PET-OMat-S (machine-learned potential) run on tantalum nickel silicide TaNiSi4 (R-3m) finished: lowest optical phonon frequency at Γ (imaginary shown as negative) = 117.0 cm^-1
DFT-PBEsol run on silver cobalt boride AgCoB (P4/nmm) finished: lowest optical phonon frequency at Γ (imaginary shown as negative) = 92.45 cm^-1
PET-MAD-S 1.6 (machine-learned potential) run on intermetallic V4W (R-3m) finished: lowest optical phonon frequency at Γ (imaginary shown as negative) = 155.6 cm^-1
PET-MAD-S 1.6 (machine-learned potential) run on Pb3SnS4 (R-3m), at 2 GPa finished: lowest optical phonon frequency at Γ (imaginary shown as negative) = 37.83 cm^-1
hybrid DFT (HSE06) run on HfS (I41md), on the lattice of TiS finished: lowest optical phonon frequency at Γ (imaginary shown as negative) = 157.2 cm^-1
rVV10 run on ordered NiTe0.25S0.75 (Pm), +0.75% strain applied along the [100] axis finished: lowest optical phonon frequency at Γ (imaginary shown as negative) = 70.43 cm^-1
DFT-PBEsol run on ordered Cd0.5Zn0.5Te (Pmm2), biaxially strained by +2% in the (001) plane finished: lowest optical phonon frequency at Γ (imaginary shown as negative) = 28.81 cm^-1
PET-OMAD-S (machine-learned potential) run on BaAg3Si (I4mm) finished: lowest optical phonon frequency at Γ (imaginary shown as negative) = 44.41 cm^-1
DFT (r2SCAN) run on intermetallic GaCu3 (Pm-3m) finished: lowest optical phonon frequency at Γ (imaginary shown as negative) = 156.6 cm^-1
DFT-PBEsol run on Na2LiO3 (Cm) finished: lowest optical phonon frequency at Γ (imaginary shown as negative) = 90.57 cm^-1, mean electronic dielectric constant ε∞ = 2.630, n_avg (long-wavelength limit, mean over directions) = 1.622
PET-OMat-S+D3(BJ) (machine-learned potential) run on ordered Sc0.75Ga0.25N (I4/mmm), 7.5 GPa finished: lowest optical phonon frequency at Γ (imaginary shown as negative) = 130.3 cm^-1
MEAM (force field) run on intermetallic Mn5Co (P-62m) finished: lowest optical phonon frequency at Γ (imaginary shown as negative) = 118.5 cm^-1